DFT results

amorphous In-Ga-Zn oxide (In:Ga:Zn = 1:1:2), H atom (of a hydroxyl; nearest O at 1.000 and 1.63 Å; its O has Zn at 1.97 Å (which has 6 O), Ga at 2.17 Å (5 O), In at 2.22 Å (5 O)) at interstitial H (charge -1; as a hydroxyl; nearest metals Zn at 2.5 Å, Zn at 2.5 Å, Zn at 2.6 Å, Ga at 2.7 Å and In at 2.8 Å) by DFT-r2SCAN (remark: such values missed their lab check, which had only other elements; a learned potential made the glass; metals trap two of the electrons, and in HSE06 such forms are almost never as stable as charge +1; includes a lasting rearrangement of the glass) → electric quadrupole coupling constant C_Q of the ²H nucleus 0.188 MHz, EFG asymmetry parameter η 0.03
amorphous indium gallium zinc oxide with an atomic ratio of In:Ga:Zn = 2:1:3, H atom (of a hydroxyl; nearest O at 0.980 and 1.80 Å; its O has Zn at 2.01 Å (which has 4 O), Ga at 2.19 Å (5 O), In at 2.21 Å (6 O)) at interstitial H (charge +1; as a hydroxyl; nearest metals Zn at 2.3 Å, In at 2.3 Å, Zn at 2.4 Å, Ga at 2.7 Å and Zn at 3.0 Å) by HSE06 on r2SCAN geometries (remark: such values missed their lab check, which had only other elements; a learned potential made the glass) → electric quadrupole coupling constant C_Q of the ²H nucleus 0.254 MHz, EFG asymmetry parameter η 0.05
amorphous In-Zn mixed oxide with a molar In-to-Zn ratio of 5:1, H atom (neighbours In at 1.91 Å (which has 5 O), In at 2.16 Å (4 O); nearest O at 2.82 and 2.97 Å) at an O vacancy holding one H (charge +1; as H on metal; the missing O was bonded to 3 In; nearest metals In at 2.1 Å, In at 2.3 Å, In at 2.5 Å, In at 3.1 Å and In at 3.2 Å) by DFT-r2SCAN (remark: such values missed their lab check, which had only other elements; a learned potential made the glass) → electric quadrupole coupling constant C_Q of the ²H nucleus 0.048 MHz, EFG asymmetry parameter η 0.14
InGaZnO₄ (amorphous, low density, 5.53 g/cm³), H atom (neighbours Ga at 1.62 Å (which has 3 O), Zn at 1.84 Å (4 O); nearest O at 2.70 and 2.71 Å) at an O vacancy holding one H (charge -1; as H on metal; the missing O was bonded to 1 In, 1 Ga and 1 Zn; nearest metals Ga at 1.8 Å, Zn at 1.9 Å, In at 2.6 Å, Ga at 2.8 Å and Ga at 3.4 Å) by HSE06 on r2SCAN geometries (remark: such values missed their lab check, which had only other elements; a learned potential made the glass; metals trap two of the electrons, and in HSE06 such forms are almost never as stable as charge +1) → electric quadrupole coupling constant C_Q of the ²H nucleus 0.069 MHz, EFG asymmetry parameter η 0.32
amorphous indium gallium zinc oxide with an atomic ratio of In:Ga:Zn = 2:2:1, H atom (neighbours In at 1.72 Å (which has 5 O); nearest O at 2.38 and 2.66 Å) at interstitial H (charge -1; as H on metal; nearest metals In at 1.7 Å, Ga at 2.5 Å, Ga at 2.6 Å, Ga at 3.3 Å and Ga at 3.3 Å) by HSE06 on r2SCAN geometries (remark: such values missed their lab check, which had only other elements; a learned potential made the glass; the structure isn't a minimum in HSE06; usually not the lowest form at this charge) → electric quadrupole coupling constant C_Q of the ²H nucleus 0.057 MHz, EFG asymmetry parameter η 0.25
amorphous indium gallium zinc oxide with an atomic ratio of In:Ga:Zn = 3:1:2, H atom (neighbours Zn at 1.72 Å (which has 3 O), Ga at 1.73 Å (4 O); nearest O at 2.50 and 2.65 Å) at an O vacancy holding two H (charge 0; as two H on metals; the missing O was bonded to 1 In, 1 Ga and 2 Zn; nearest metals Zn at 1.9 Å, Ga at 1.9 Å, Zn at 2.2 Å, In at 2.8 Å and Ga at 3.4 Å) by DFT-r2SCAN (remark: such values missed their lab check, which had only other elements; a learned potential made the glass) → electric quadrupole coupling constant C_Q of the ²H nucleus 0.059 MHz, EFG asymmetry parameter η 0.43
amorphous In-Ga-Zn oxide (In:Ga:Zn = 1:2:1), H atom (neighbours Ga at 1.58 Å (which has 3 O); nearest O at 2.49 and 2.67 Å) at an O vacancy holding one H (charge -1; as H on metal; the missing O was bonded to 1 In and 2 Ga; nearest metals Ga at 1.9 Å, In at 2.5 Å, Ga at 2.7 Å, In at 3.0 Å and In at 3.6 Å) by DFT-r2SCAN (remark: such values missed their lab check, which had only other elements; a learned potential made the glass; metals trap two of the electrons, and in HSE06 such forms are almost never as stable as charge +1; includes a lasting rearrangement of the glass) → electric quadrupole coupling constant C_Q of the ²H nucleus 0.068 MHz, EFG asymmetry parameter η 0.03
amorphous Ga-Zn oxide (Ga:Zn = 5:1), H atom (neighbours Ga at 1.55 Å (which has 3 O), Zn at 1.93 Å (4 O), Zn at 2.15 Å (4 O); nearest O at 2.33 and 2.37 Å) at an O vacancy holding one H (charge -1; as H on metal; the missing O was bonded to 2 Ga and 2 Zn; nearest metals Ga at 1.4 Å, Ga at 1.7 Å, Ga at 2.1 Å, Ga at 3.0 Å and Ga at 3.6 Å) by DFT-r2SCAN (remark: such values missed their lab check, which had only other elements; a learned potential made the glass; metals trap two of the electrons, and in HSE06 such forms are almost never as stable as charge +1) → electric quadrupole coupling constant C_Q of the ²H nucleus 0.085 MHz, EFG asymmetry parameter η 0.24
glassy Ga₂O₃, H atom (neighbours Ga at 1.52 Å (which has 3 O); nearest O at 2.38 and 2.58 Å) at interstitial H (charge -1; as H on metal; nearest metals Ga at 1.5 Å, Ga at 2.9 Å, Ga at 2.9 Å, Ga at 3.0 Å and Ga at 3.0 Å) by HSE06 on r2SCAN geometries (remark: such values missed their lab check, which had only other elements; a learned potential made the glass; usually not the lowest form at this charge; includes a lasting rearrangement of the glass) → electric quadrupole coupling constant C_Q of the ²H nucleus 0.082 MHz, EFG asymmetry parameter η 0.02
amorphous indium gallium zinc oxide with an atomic ratio of In:Ga:Zn = 1:4:1, H atom (neighbours Ga at 1.58 Å (which has 4 O); nearest O at 2.69 and 2.77 Å) at an O vacancy holding one H (charge +1; as H on metal; the missing O was bonded to 1 In and 2 Ga; nearest metals Ga at 1.9 Å, In at 2.5 Å, Ga at 2.9 Å, Ga at 2.9 Å and Ga at 3.3 Å) by HSE06 on r2SCAN geometries (remark: such values missed their lab check, which had only other elements; a learned potential made the glass) → electric quadrupole coupling constant C_Q of the ²H nucleus 0.074 MHz, EFG asymmetry parameter η 0.07
amorphous indium gallium zinc oxide with an atomic ratio of In:Ga:Zn = 2:1:2, H atom (neighbours Ga at 1.68 Å (which has 4 O), Zn at 1.88 Å (3 O), In at 2.42 Å (5 O); nearest O at 2.77 and 2.79 Å) at an O vacancy holding one H (charge -1; as H on metal; the missing O was bonded to 1 In, 1 Ga and 1 Zn; nearest metals Ga at 1.9 Å, Zn at 1.9 Å, In at 2.2 Å, In at 3.5 Å and Ga at 3.5 Å) by HSE06 on r2SCAN geometries (remark: such values missed their lab check, which had only other elements; a learned potential made the glass; it may ionize in a larger cell; metals trap two of the electrons, and in HSE06 such forms are almost never as stable as charge +1) → electric quadrupole coupling constant C_Q of the ²H nucleus 0.059 MHz, EFG asymmetry parameter η 0.46
amorphous Ga-Zn mixed oxide with a molar Ga-to-Zn ratio of 1:2, H atom (neighbours Zn at 1.71 Å (which has 3 O), Zn at 1.72 Å (2 O); nearest O at 2.68 and 2.86 Å) at an O vacancy holding two H (charge 0; as two H on metals; the missing O was bonded to 1 Ga and 3 Zn; nearest metals Zn at 1.6 Å, Ga at 1.9 Å, Zn at 1.9 Å, Zn at 3.0 Å and Zn at 3.2 Å) by DFT-r2SCAN (remark: such values missed their lab check, which had only other elements; a learned potential made the glass) → electric quadrupole coupling constant C_Q of the ²H nucleus 0.042 MHz, EFG asymmetry parameter η 0.77
amorphous In-Zn mixed oxide with a molar In-to-Zn ratio of 1:1, H atom (of a hydroxyl; nearest O at 1.010 and 1.57 Å; its O has Zn at 2.13 Å (which has 4 O), In at 2.19 Å (6 O), In at 2.20 Å (6 O)) at interstitial H (charge +1; as a hydroxyl; nearest metals Zn at 2.4 Å, Zn at 2.6 Å, In at 2.6 Å, In at 2.8 Å and In at 3.0 Å) by LAK on r2SCAN geometries (remark: such values missed their lab check, which had only other elements; a learned potential made the glass) → electric quadrupole coupling constant C_Q of the ²H nucleus 0.166 MHz, EFG asymmetry parameter η 0.06
amorphous In-Ga-Zn oxide (In:Ga:Zn = 5:1:3), H atom (neighbours In at 1.82 Å (which has 5 O), Zn at 1.99 Å (4 O); nearest O at 2.64 and 2.67 Å) at an O vacancy holding two H (charge 0; as two H on metals; the missing O was bonded to 2 In and 1 Zn; nearest metals In at 2.1 Å, In at 2.1 Å, Zn at 2.2 Å, In at 3.2 Å and Zn at 3.2 Å) by HSE06 on r2SCAN geometries (remark: such values missed their lab check, which had only other elements; a learned potential made the glass) → electric quadrupole coupling constant C_Q of the ²H nucleus 0.053 MHz, EFG asymmetry parameter η 0.20
amorphous indium gallium zinc oxide with an atomic ratio of In:Ga:Zn = 3:2:1, H atom (neighbours In at 1.79 Å (which has 4 O), Zn at 1.92 Å (4 O); nearest O at 2.52 and 2.75 Å) at an O vacancy holding two H (charge +2; as one H on metal and a hydroxyl; the missing O was bonded to 2 In and 1 Zn; nearest metals In at 1.9 Å, Zn at 2.3 Å, In at 2.6 Å, Ga at 2.9 Å and Ga at 3.3 Å) by LAK on r2SCAN geometries (remark: such values missed their lab check, which had only other elements; a learned potential made the glass) → electric quadrupole coupling constant C_Q of the ²H nucleus 0.068 MHz, EFG asymmetry parameter η 0.12
amorphous In-Zn oxide (In:Zn = 1:3), H atom (neighbours In at 1.77 Å (which has 4 O), In at 2.08 Å (5 O); nearest O at 2.47 and 2.48 Å; H at 2.09 Å) at an O vacancy holding two H (charge 0; as two H on metals; the missing O was bonded to 3 In and 1 Zn; nearest metals In at 2.1 Å, Zn at 2.1 Å, In at 2.2 Å, In at 2.6 Å and Zn at 2.9 Å) by DFT-r2SCAN (remark: such values missed their lab check, which had only other elements; a learned potential made the glass) → electric quadrupole coupling constant C_Q of the ²H nucleus 0.050 MHz, EFG asymmetry parameter η 0.67